Simulation summary

| compound | theory | remark | result |
|---|---|---|---|
| film of R-3m PdCoO<sub>2</sub>(01-12) on P6<sub>3</sub>mc InN(11-20) | r2SCAN+rVV10 | - | shortest distance across 1.98 Å; interface dipole 0.424 eV |
| P6<sub>3</sub>/mmc Co(10-10) contact on Pm-3m KMgF<sub>3</sub>(100) | r2SCAN+rVV10 with HSE06 band edges | this method failed a lab check: a barrier's change between two metals on one substrate | electron barrier 4.22 eV; hole barrier 5.57 eV |
| film of Fm-3m Al(100) on I4<sub>1</sub>/a CaWO<sub>4</sub>(001), lattice match 2 | r2SCAN+rVV10 | - | shortest distance across 1.84 Å; interface dipole 0.952 eV |
| film of Pm-3m FeCo(110) on Aea2 Si<sub>2</sub>CN<sub>4</sub>(100) | r2SCAN+rVV10 | this method failed a lab check: work of separation | work of separation 1.72 J/m² |
| Fm-3m KI(100)/Fm-3m BaTe(100) interface | r2SCAN+rVV10 with HSE06 band edges | - | valence offset (film less substrate) -1.99 eV; conduction offset (film less substrate) 0.681 eV |
| BiScO<sub>3</sub>/CaSnO<sub>3</sub> heterojunction on Sr<sub>0.5</sub>Pb<sub>0.5</sub>TiO<sub>3</sub>(001) | a dielectric-dependent hybrid+SOC | this method failed a lab check: barrier for electrons | electron barrier from the first layer into the second -0.196 eV |
| Al<sub>0.625</sub>Ga<sub>0.375</sub>As<sub>0.5</sub>Sb<sub>0.5</sub>/InP heterojunction on InP(001) | HSE06+SOC | - | electron barrier from the first layer into the second -0.733 eV; hole barrier from the first layer into the second 0.560 eV; calculated first layer's gap 1.56 eV; calculated second layer's gap 1.38 eV |
| interface between TaYO<sub>4</sub> and GaN | r2SCAN with hybrid band edges | a learned potential made the glass; this method failed a lab check: barrier for electrons | electron barrier 1.62 eV |
| Cmcm SrSn(010) on Pm-3n Nb3Ge(110) | r2SCAN+rVV10 | - | work of separation 1.70 J/m²; shortest distance across 2.89 Å; contact potential -1.67 eV |
| β-Al<sub>0.25</sub>In<sub>0.25</sub>Ga<sub>1.5</sub>O<sub>3</sub>/β-AlIn<sub>0.5</sub>Ga<sub>0.5</sub>O<sub>3</sub> heterojunction on β-Al<sub>0.25</sub>In<sub>0.25</sub>Ga<sub>1.5</sub>O<sub>3</sub>(010) | a dielectric-dependent hybrid+SOC | - | electron barrier from the first layer into the second 0.0929 eV; calculated first layer's gap 4.94 eV; calculated second layer's gap 5.12 eV |
| P63/mmc MoS2(0001) on P63mc AlN(11-20), fit 3 | r2SCAN+rVV10 | - | work of separation 0.392 J/m²; shortest distance across 2.82 Å; interface dipole -0.234 eV |
| film of Fm-3m ThO<sub>2</sub>(110) on I-42d CuGaSe<sub>2</sub>(110) | r2SCAN+rVV10 | - | work of separation 1.24 J/m²; shortest distance across 1.87 Å; interface dipole -2.83 eV |
| ZnCdS (Zn content 50%)/InAlP (In content 37.5%) heterojunction on GaAs(110) | HSE06+SOC | this method failed a lab check: barrier for electrons | electron barrier from the first layer into the second 0.423 eV |
| Fm-3m Cu(111) on Pm-3m TiRu(111) | r2SCAN+rVV10 | - | work of separation 3.68 J/m²; shortest distance across 2.44 Å; contact potential 0.722 eV |
| film of R-3m PtCoO<sub>2</sub>(0001) on Fd-3m Si(111) | r2SCAN+rVV10 | - | shortest distance across 2.24 Å; interface dipole 0.515 eV |
| full-Heusler GeRu<sub>2</sub>V | r²SCAN | the magnetic order is undecided | net moment 0.25 μB per atom |